Calculated properties

| formula | symmetry | method | main EELS peak energy (TDDFT) [eV] |
|---|---|---|---|
| hexagonal Co2Ge | P63/mmc | time-dependent r²SCAN | 22.2 |
| RuCoCaO5 | P-1 | time-dependent r²SCAN | 35.7 |